DFT (r2SCAN) predicts that an Al3Ti gate on amorphous HfO2 (remark: a learned potential made the glass; this method failed a lab check: effective work function on HfO₂) has an effective work function of 3.505 eV.

DFT (r2SCAN) gives TaSi2 in contact with Si (110), with Pt segregated at the interface an interface energy of 1.10 J/m².

DFT (r2SCAN) gives PdIn in contact with InAlP2 (110) an interface energy of 0.76 J/m².

r²SCAN+rVV10 gives an orthorhombic CuTe (001)/tetragonal Ti5Si4 (100) junction a work of separation of 2.08 J/m², a shortest distance across of 2.35 Å and a contact potential of 1.06 eV.

r²SCAN+rVV10 with HSE06 band edges gives the 2D heterostructure Mo0.75W0.25Te2/WTeSe an electron barrier from the lower sheet into the upper of 0.191 eV.

r²SCAN+rVV10 with HSE06 band edges gives tetragonal Ba3TiS5 (001)/orthorhombic Ba2PdF6 (100) a valence offset (film less substrate) of 2.81 eV and a conduction offset (film less substrate) of 0.99 eV.

r²SCAN+rVV10 with HSE06 band edges gives tetragonal ZrO2 (001) contacted by tetragonal VNi3 (001) (remark: this method failed a lab check: a barrier's change between two metals on one substrate) an electron barrier of 1.76 eV and a hole barrier of 3.93 eV.

DFT (r2SCAN) predicts that MgAg in contact with ZnO (10-10) has an interface energy of -2.42 J/m².

a dielectric-dependent hybrid with spin–orbit coupling predicts that a KTa0.75Sb0.25O3/K0.5Ag0.5Ta0.75Sb0.25O3 heterostructure, pseudomorphic on PrScO3(001) has a hole barrier from the first layer into the second of -0.196 eV, a computed first layer's gap of 3.997 eV and a computed second layer's gap of 3.812 eV.

a dielectric-dependent hybrid with spin–orbit coupling predicts that PbZr0.75Sn0.25O3/BiInO3 on PbZr0.75Sn0.25O3(001) (remark: this method failed a lab check: barrier for electrons) has an electron barrier from the first layer into the second of -0.170 eV.

r²SCAN+rVV10 predicts that RuAl (110) in contact with TaSi2 (10−11) (remark: this method failed its lab check) has a work of separation of 3.82 J/m², a work of adhesion (at most twice the metal's surface energy) of 3.82 J/m² and a contact angle of 65 degrees.

r²SCAN+rVV10 with HSE06 band edges predicts that hexagonal WSe2 (0001)/tetragonal AgAlSe2 (101) has a valence offset (film less substrate) of 0.61 eV and a conduction offset (film less substrate) of -0.28 eV.

DFT (r2SCAN) predicts that a MgZn gate on amorphous HfO2 (remark: a learned potential made the glass) has a work function of the parted electrode of 3.498 eV and a unrelaxed work of separation of 1.852 J/m².

DFT (r2SCAN) gives ScCu2Ga in contact with AlSb (110) an interface energy of 0.05 J/m².

r²SCAN with HSE06 band edges gives Mg2Y in contact with ZnTe (001) (remark: this method failed its lab check) an electron barrier of 0.90 eV and a hole barrier of 1.06 eV.

r²SCAN+rVV10 with HSE06 band edges predicts that hexagonal BN (0001)/orthorhombic InGaN2 (010) [wurtzite (10-10)] has a valence offset (film less substrate) of -0.50 eV and a conduction offset (film less substrate) of 3.43 eV.